{"compound": "Fe4 Ti1 Zn1", "space_group": "F4̄3m", "system": "-0.8% biaxial strain in the (110) plane", "method": "mBEEF", "remark": "doubtful", "density of states within about 0.2 eV of the Fermi energy [states/eV per atom]": 0.504, "spin polarisation in the vicinity of the Fermi level [%]": -13.02, "largest local spin magnetic moment μ_spin [Bohr magnetons]": 1.961}
{"compound": "Co1 Cu6 Pt1", "space_group": "P4/mmm", "method": "DFT (LDA)", "density of states within about 0.2 eV of the Fermi energy [states/eV per atom]": 0.798, "spin polarisation in the vicinity of the Fermi level [%]": -58.10, "largest local spin magnetic moment μ_spin [Bohr magnetons]": 1.297}
{"compound": "CmS₂", "space_group": "Fm3̄m", "method": "DFT-r2SCAN", "density of states within about 0.2 eV of the Fermi energy [states/eV per atom]": 0.454, "average band velocity magnitude at EF [10⁵ m/s]": 4.351, "spin polarisation in the vicinity of the Fermi level [%]": 84.29, "largest local spin magnetic moment μ_spin [Bohr magnetons]": 6.338}
{"compound": "Ge3 Ta2 Zr2", "space_group": "C2/m", "method": "DFT (LDA)", "density of states within about 0.2 eV of the Fermi energy [states/eV per atom]": 0.431}
{"compound": "PtCo2GeSi2", "space_group": "Amm2", "method": "DFT-HSE06", "density of states within about 0.2 eV of the Fermi energy [states/eV per atom]": 0.356}
{"compound": "Bi1 In2 Sb1", "space_group": "P2₁/m", "method": "DFT-HSE06", "remark": "doubtful", "density of states within about 0.2 eV of the Fermi energy [states/eV per atom]": 0.169}
{"compound": "Ca2 Ga3 La1 Pd1 Pt2", "space_group": "Amm2", "method": "HSE12", "density of states within about 0.2 eV of the Fermi energy [states/eV per atom]": 0.394}
{"compound": "Co1 Ni1 Sb2 Zr2", "space_group": "P4̄m2", "system": "on the lattice of Zr2CoNiBi2", "method": "r2SCAN+rVV10", "density of states within about 0.2 eV of the Fermi energy [states/eV per atom]": 0.455}